| compound | system | method | remark | bond dissociation energy at 0 K [eV] |
|---|---|---|---|---|
| SiHCl2 + H channel of gas-phase SiH2Cl2 dissociation | - | CCSD(T)//ωB97X-D3(BJ) | not checked against measurements | 3.91 |
| GeH2 + Br channel of gas-phase GeH2Br dissociation | - | B2GP-PLYP-D3(BJ)//ωB97X-D3(BJ) | not checked against measurements | 2.49 |
| the gas-phase dissociation Ti(MeCp)I3 → TiI3 + MeCp | - | PBE0-D3(BJ)//ωB97X-D3(BJ) | not checked against measurements; the double hybrid and the other functionals disagree | 3.31 |
| SF3 + Br channel of gas-phase SF3Br dissociation | - | PBE0-D3(BJ)//ωB97X-D3(BJ) | not checked against measurements | 1.79 |
| the gas-phase dissociation WFCl2 → WCl2 + F | - | ωB97M-V//ωB97X-D3(BJ) | not checked against measurements; a ground state's spin is unsure | 5.75 |
| vapor-phase AlF(NH2)2 splitting into neutral AlF(NH2) and NH2 fragments | - | B2GP-PLYP-D3(BJ)//ωB97X-D3(BJ) | not checked against measurements | 4.56 |
| gas-phase dissociation SH(NEtMe) → SH + NEtMe | - | B2GP-PLYP-D3(BJ)//ωB97X-D3(BJ) | not checked against measurements | 2.43 |
| LuF2 + F channel of gas-phase LuF3 dissociation | - | CCSD(T)//ωB97X-D3(BJ) | not checked against measurements | 6.48 |
| gas-phase dissociation AlCl3(py) → AlCl3 + pyridine | py: pyridine | r2SCAN-D4//ωB97X-D3(BJ) | not checked against measurements | 1.77 |
| gas-phase dissociation SiF(NMe2)2 → SiF(NMe2) + NMe2 | - | ωB97M-V//ωB97X-D3(BJ) | not checked against measurements | 1.72 |
| vapor-phase Ir(SiH3)(CO)2 splitting into neutral Ir(SiH3)(CO) and CO fragments | - | CCSD(T)//ωB97X-D3(BJ) | not checked against measurements | 1.92 |
| TaHCl2 + Cl channel of gas-phase TaHCl3 dissociation | - | CCSD(T)//ωB97X-D3(BJ) | not checked against measurements | 4.53 |
| the gas-phase dissociation AsOCl → AsCl + O | - | ωB97M-V//ωB97X-D3(BJ) | not checked against measurements | 5.12 |
| vapor-phase AlBr3(C2H4) splitting into neutral AlBr3 and C2H4 fragments | - | PBE0-D3(BJ)//ωB97X-D3(BJ) | not checked against measurements | 0.58 |
| CF3CFBr + F channel of gas-phase C2F5Br dissociation | parent molecule: bromopentafluoroethane | CCSD(T)//ωB97X-D3(BJ) | not checked against measurements | 4.94 |
| gas-phase dissociation TiCp(OMe) → Ti(OMe) + Cp | - | B2GP-PLYP-D3(BJ)//ωB97X-D3(BJ) | not checked against measurements; a ground state's spin is unsure | 4.74 |
| SnF3(AsH3) + F channel of gas-phase SnF4(AsH3) dissociation | - | PBE0-D3(BJ)//ωB97X-D3(BJ) | not checked against measurements | 4.47 |
| NFBr + Br channel of gas-phase NFBr2 dissociation | - | PBE0-D3(BJ)//ωB97X-D3(BJ) | not checked against measurements | 1.06 |
| SiHBrI + F channel of gas-phase SiHFBrI dissociation | - | B2GP-PLYP-D3(BJ)//ωB97X-D3(BJ) | not checked against measurements | 6.33 |
| the gas-phase dissociation AlMe(NCO) → Al(NCO) + CH3 | - | B2GP-PLYP-D3(BJ)//ωB97X-D3(BJ) | not checked against measurements | 1.50 |
| gas-phase dissociation CHCl=CHCl → CHClCH + Cl | parent molecule: (Z)-1,2-dichloroethylene | B2GP-PLYP-D3(BJ)//ωB97X-D3(BJ) | not checked against measurements | 3.97 |
| the gas-phase dissociation AlF2Cl → AlFCl + F | - | r2SCAN-D4//ωB97X-D3(BJ) | not checked against measurements | 6.48 |
| gas-phase dissociation iBu → C3H6 + CH3 | parent molecule: isobutyl radical | B2GP-PLYP-D3(BJ)//ωB97X-D3(BJ) | not checked against measurements | 0.87 |
| NbF + Cl channel of gas-phase NbFCl dissociation | - | ωB97M-V//ωB97X-D3(BJ) | not checked against measurements | 5.09 |